Task: estimate the r2SCAN result for the (101) facet of SnInScBa₂O₃ (space group P4/nmm, tetragonal).
Answer: work function 2.95 eV

Q: What does r2SCAN give for the (100) facet of PtNiW (space group Pnma, orthorhombic) (no spin)?
A: The work function is 4.70 eV.

Q: What does r2SCAN give for the (21-30) surface of Sc2GaTe (space group P63/mmc)?
A: The work function is 3.67 eV.

Task: estimate the r2SCAN result for the (0001) facet of La₆Cs₂Ge₅Se₇ (space group P6̄2m, hexagonal).
Answer: work function 1.55 eV

Task: estimate the r2SCAN result for the (01-12) surface of Sc2MoAl3 (space group R-3m).
Answer: work function 3.79 eV

Task: estimate the r2SCAN result for the (001) facet of Ta₂CN (space group I4₁/amd, tetragonal).
Answer: work function 3.42 eV

Task: estimate the r2SCAN result for the (113) facet of GaCu₂Pd₅ (space group P4/mmm, tetragonal).
Answer: work function 4.76 eV

Q: What does r2SCAN give for the (110) facet of RuMo₂Ti₂ (space group I4/mmm, tetragonal)?
A: The work function is 4.48 eV.

Q: What does r2SCAN give for the (102) surface of AcPd2As2 (space group I4/mmm)?
A: The work function is 4.05 eV.

Task: estimate the r2SCAN+D4 result for the (0001) facet of Sb₉Te (space group R3̄m, rhombohedral).
Answer: work function 5.32 eV

Task: estimate the r2SCAN result for the (321) facet of CsCl-type ZnLa (space group Pm3̄m, cubic).
Answer: work function 2.93 eV

Task: estimate the r2SCAN result for the (100) facet of Au₂CuTi₃ (space group Pmma, orthorhombic).
Answer: work function 4.36 eV

Task: estimate the r2SCAN result for the (013) surface of V5GaC2 (space group Immm).
Answer: work function 3.87 eV

Q: What does r2SCAN give for the (101̄0) facet of Cu₂Ni₃Sc (space group P6₃mc, hexagonal) (no spin)?
A: The work function is 3.84 eV.

Task: estimate the r2SCAN result for the (111) facet of AlZnHfGe (space group Pmmm, orthorhombic).
Answer: work function 4.30 eV

Q: What does r2SCAN give for the (100) facet of Pt₄Co₅Ge (space group P4/m, tetragonal)?
A: The work function is 4.78 eV.

Task: estimate the r2SCAN result for the (113) facet of Ru₆V₃Ta (space group P2₁/m, monoclinic).
Answer: work function 4.83 eV

Q: What does LDA give for the (151) facet of ScGe₂ (space group Cmcm, orthorhombic)?
A: The work function is 3.86 eV.

Q: What does r2SCAN give for the (011̄8) facet of Zr₂BN (space group R3̄m, rhombohedral)?
A: The work function is 3.66 eV.

Task: estimate the r2SCAN result for the (001) surface of Ba2Y2Ni4Ir3 (space group C2/m) (no spin).
Answer: work function 2.08 eV

Q: What does r2SCAN give for the (303̄1) facet of NiLaLi (space group P6̄2m, hexagonal) (no spin)?
A: The work function is 2.72 eV.

Task: estimate the r2SCAN result for the (111) facet of beta-brass (ZnCu) (space group Pm3̄m, cubic).
Answer: work function 4.49 eV

Q: What does r2SCAN give for the (210) facet of In₂AgTiZr₄ (space group I4/mcm, tetragonal)?
A: The work function is 3.96 eV.

Task: estimate the r2SCAN result for the (010) facet of IrY (space group Cmcm, orthorhombic).
Answer: work function 3.25 eV

Q: What does r2SCAN give for the (001) facet of Al₃SrGe (space group P4/mmm, tetragonal)?
A: The work function is 2.27 eV.

Task: estimate the r2SCAN result for the (10-13) surface of Ti3Ga2N2 (space group P-3m1).
Answer: work function 3.76 eV

Q: What does r2SCAN give for the (001) surface of TaB (space group Cmcm)?
A: The work function is 3.60 eV.
In experiments on TaB (Cmcm), the work function is 2.9 eV.

Q: What does r2SCAN give for the (001) facet of NiTi₃Si₃ (space group C2/m, monoclinic) (no spin)?
A: The work function is 4.20 eV.

Task: estimate the r2SCAN result for the (110) facet of Ba (space group Im3̄m, cubic).
Answer: work function 2.38 eV
Experiment gives Ba (Im-3m) a work function of 2.5 eV (approximate value, photoelectric).

Q: What does r2SCAN+rVV10 give for the (100) facet of MoS₃ (space group P2₁/m, monoclinic)?
A: The work function is 4.55 eV.

Q: What does r2SCAN give for the (0001) facet of V₂FeN₃ (space group P6̄m2, hexagonal)?
A: The work function is 5.91 eV.

Task: estimate the r2SCAN result for the (013) facet of Mo₂P (space group Pnma, orthorhombic).
Answer: work function 4.60 eV